Compound, Symmetry, Theory, Result
monoclinic La6SiSb2S3, #12, r2SCAN+rVV10, 46 component of the elastic stiffness tensor in Voigt notation -10.6 GPa
triclinic Sc2Te2S2O13, #2, r2SCAN meta-GGA, 45 component of the elastic stiffness tensor in Voigt notation -2.6 GPa; 46 component of the elastic stiffness tensor in Voigt notation 0.3 GPa; 56 component of the elastic stiffness tensor in Voigt notation 2.4 GPa
rhombohedral Cu3O2 (copper oxide), #166, r2SCAN meta-GGA, 11 component of the elastic stiffness tensor in Voigt notation 86.8 GPa; 12 component of the elastic stiffness tensor in Voigt notation 66.9 GPa; 13 component of the elastic stiffness tensor in Voigt notation 34.0 GPa; 33 component of the elastic stiffness tensor in Voigt notation 74.6 GPa; 44 component of the elastic stiffness tensor in Voigt notation 9.8 GPa; 14 component of the elastic stiffness tensor in Voigt notation 0.4 GPa
TaMnGaC, P-3m1, r2SCAN meta-GGA, 11 component of the elastic stiffness tensor in Voigt notation 327 GPa; 12 component of the elastic stiffness tensor in Voigt notation 102 GPa; 13 component of the elastic stiffness tensor in Voigt notation 112 GPa; 33 component of the elastic stiffness tensor in Voigt notation 297 GPa; 44 component of the elastic stiffness tensor in Voigt notation 123 GPa; 14 component of the elastic stiffness tensor in Voigt notation -16.5 GPa
CaMgGeO4, Pnma, r2SCAN meta-GGA, 44 component of the elastic stiffness tensor in Voigt notation 56.4 GPa; 55 component of the elastic stiffness tensor in Voigt notation 57.1 GPa; 66 component of the elastic stiffness tensor in Voigt notation 46.2 GPa
trigonal Cr4TiTe8 (chromium titanium telluride), #164, r2SCAN+rVV10, 11 component of the elastic stiffness tensor in Voigt notation 101 GPa; 12 component of the elastic stiffness tensor in Voigt notation 32.2 GPa; 13 component of the elastic stiffness tensor in Voigt notation 32.2 GPa; 33 component of the elastic stiffness tensor in Voigt notation 65.2 GPa; 44 component of the elastic stiffness tensor in Voigt notation 40.1 GPa; 14 component of the elastic stiffness tensor in Voigt notation 7.0 GPa
BaZn2Sb2, Pnma, r2SCAN+rVV10, 11 component of the elastic stiffness tensor in Voigt notation 65.3 GPa; 12 component of the elastic stiffness tensor in Voigt notation 25.7 GPa; 13 component of the elastic stiffness tensor in Voigt notation 36.0 GPa; 22 component of the elastic stiffness tensor in Voigt notation 94.0 GPa; 23 component of the elastic stiffness tensor in Voigt notation 31.2 GPa; 33 component of the elastic stiffness tensor in Voigt notation 92.2 GPa
hexagonal intermetallic LaMgTl, #189, r2SCAN meta-GGA, 11 component of the elastic stiffness tensor in Voigt notation 86.4 GPa; 12 component of the elastic stiffness tensor in Voigt notation 26.6 GPa; 13 component of the elastic stiffness tensor in Voigt notation 35.1 GPa; 33 component of the elastic stiffness tensor in Voigt notation 92.5 GPa; 44 component of the elastic stiffness tensor in Voigt notation 46.7 GPa
AgMgNiF6, C2/c, r2SCAN+U, 11 component of the elastic stiffness tensor in Voigt notation 145 GPa; 12 component of the elastic stiffness tensor in Voigt notation 73.2 GPa; 13 component of the elastic stiffness tensor in Voigt notation 66.5 GPa; 22 component of the elastic stiffness tensor in Voigt notation 124 GPa; 23 component of the elastic stiffness tensor in Voigt notation 61.5 GPa; 33 component of the elastic stiffness tensor in Voigt notation 88.4 GPa
Mg13In3, Amm2, r2SCAN meta-GGA, 11 component of the elastic stiffness tensor in Voigt notation 63.4 GPa; 12 component of the elastic stiffness tensor in Voigt notation 29.3 GPa; 13 component of the elastic stiffness tensor in Voigt notation 35.4 GPa; 22 component of the elastic stiffness tensor in Voigt notation 70.1 GPa; 23 component of the elastic stiffness tensor in Voigt notation 24.4 GPa; 33 component of the elastic stiffness tensor in Voigt notation 66.8 GPa
Y6C3S2, C2/m, r2SCAN meta-GGA, 11 component of the elastic stiffness tensor in Voigt notation 188 GPa; 12 component of the elastic stiffness tensor in Voigt notation 49.5 GPa; 13 component of the elastic stiffness tensor in Voigt notation 47.9 GPa; 22 component of the elastic stiffness tensor in Voigt notation 191 GPa; 23 component of the elastic stiffness tensor in Voigt notation 49.0 GPa; 33 component of the elastic stiffness tensor in Voigt notation 160 GPa
orthorhombic intermetallic Nb2MnRh3, #65, r2SCAN meta-GGA, 44 component of the elastic stiffness tensor in Voigt notation 105 GPa; 55 component of the elastic stiffness tensor in Voigt notation 106 GPa; 66 component of the elastic stiffness tensor in Voigt notation 121 GPa
monoclinic Y2Co2Ge2C, #12, r2SCAN meta-GGA, 46 component of the elastic stiffness tensor in Voigt notation 6.5 GPa
orthorhombic SrCuScSe3 (strontium copper scandium selenide), #63, r2SCAN meta-GGA, 11 component of the elastic stiffness tensor in Voigt notation 127 GPa; 12 component of the elastic stiffness tensor in Voigt notation 36.5 GPa; 13 component of the elastic stiffness tensor in Voigt notation 25.9 GPa; 22 component of the elastic stiffness tensor in Voigt notation 88.8 GPa; 23 component of the elastic stiffness tensor in Voigt notation 31.2 GPa; 33 component of the elastic stiffness tensor in Voigt notation 110 GPa
orthorhombic CsMg2Zn2P3 (cesium magnesium zinc phosphide), #47, r2SCAN meta-GGA, 44 component of the elastic stiffness tensor in Voigt notation 13.6 GPa; 55 component of the elastic stiffness tensor in Voigt notation 19.2 GPa; 66 component of the elastic stiffness tensor in Voigt notation 32.5 GPa
tetragonal Hf2RhSi2 (hafnium rhodium silicide), #127, r2SCAN meta-GGA, 11 component of the elastic stiffness tensor in Voigt notation 327 GPa; 12 component of the elastic stiffness tensor in Voigt notation 122 GPa; 13 component of the elastic stiffness tensor in Voigt notation 121 GPa; 33 component of the elastic stiffness tensor in Voigt notation 282 GPa; 44 component of the elastic stiffness tensor in Voigt notation 133 GPa; 66 component of the elastic stiffness tensor in Voigt notation 127 GPa
triclinic SrCuF6 (strontium copper fluoride), #2, r2SCAN meta-GGA, 44 component of the elastic stiffness tensor in Voigt notation 36.0 GPa; 55 component of the elastic stiffness tensor in Voigt notation 28.5 GPa; 66 component of the elastic stiffness tensor in Voigt notation 26.8 GPa; 14 component of the elastic stiffness tensor in Voigt notation 13.0 GPa; 15 component of the elastic stiffness tensor in Voigt notation -1.1 GPa; 16 component of the elastic stiffness tensor in Voigt notation 0.1 GPa
tetragonal intermetallic Zr2AgAu, #99, r2SCAN meta-GGA, 11 component of the elastic stiffness tensor in Voigt notation 175 GPa; 12 component of the elastic stiffness tensor in Voigt notation 102 GPa; 13 component of the elastic stiffness tensor in Voigt notation 103 GPa; 33 component of the elastic stiffness tensor in Voigt notation 181 GPa; 44 component of the elastic stiffness tensor in Voigt notation 75.0 GPa; 66 component of the elastic stiffness tensor in Voigt notation 74.1 GPa
TbCrTeO6, P-31c, r2SCAN+U, 11 component of the elastic stiffness tensor in Voigt notation 304 GPa; 12 component of the elastic stiffness tensor in Voigt notation 134 GPa; 13 component of the elastic stiffness tensor in Voigt notation 110 GPa; 33 component of the elastic stiffness tensor in Voigt notation 202 GPa; 44 component of the elastic stiffness tensor in Voigt notation 90.4 GPa; 15 component of the elastic stiffness tensor in Voigt notation 24.9 GPa
hexagonal La3MnInS7 (lanthanum manganese indium sulfide), #173, r2SCAN meta-GGA, 11 component of the elastic stiffness tensor in Voigt notation 99.6 GPa; 12 component of the elastic stiffness tensor in Voigt notation 32.6 GPa; 13 component of the elastic stiffness tensor in Voigt notation 40.8 GPa; 33 component of the elastic stiffness tensor in Voigt notation 64.4 GPa; 44 component of the elastic stiffness tensor in Voigt notation 31.2 GPa
Sc2Ti3Si4, P21/c, r2SCAN meta-GGA, 44 component of the elastic stiffness tensor in Voigt notation 85.0 GPa; 55 component of the elastic stiffness tensor in Voigt notation 82.1 GPa; 66 component of the elastic stiffness tensor in Voigt notation 113 GPa; 15 component of the elastic stiffness tensor in Voigt notation -0.3 GPa; 25 component of the elastic stiffness tensor in Voigt notation -4.8 GPa; 35 component of the elastic stiffness tensor in Voigt notation -11.7 GPa
orthorhombic CrPuO3 (chromium plutonium oxide), #62, r2SCAN+U, 11 component of the elastic stiffness tensor in Voigt notation 274 GPa; 12 component of the elastic stiffness tensor in Voigt notation 122 GPa; 13 component of the elastic stiffness tensor in Voigt notation 147 GPa; 22 component of the elastic stiffness tensor in Voigt notation 367 GPa; 23 component of the elastic stiffness tensor in Voigt notation 141 GPa; 33 component of the elastic stiffness tensor in Voigt notation 312 GPa
monoclinic MgRuO4 (magnesium ruthenium oxide), #13, r2SCAN meta-GGA, 11 component of the elastic stiffness tensor in Voigt notation 191 GPa; 12 component of the elastic stiffness tensor in Voigt notation 110 GPa; 13 component of the elastic stiffness tensor in Voigt notation 109 GPa; 22 component of the elastic stiffness tensor in Voigt notation 229 GPa; 23 component of the elastic stiffness tensor in Voigt notation 94.0 GPa; 33 component of the elastic stiffness tensor in Voigt notation 290 GPa
monoclinic Cu(OH)F (copper hydroxide fluoride), #14, r2SCAN+rVV10, 44 component of the elastic stiffness tensor in Voigt notation 41.5 GPa; 55 component of the elastic stiffness tensor in Voigt notation 28.3 GPa; 66 component of the elastic stiffness tensor in Voigt notation 15.3 GPa; 15 component of the elastic stiffness tensor in Voigt notation 18.8 GPa; 25 component of the elastic stiffness tensor in Voigt notation -2.1 GPa; 35 component of the elastic stiffness tensor in Voigt notation -14.5 GPa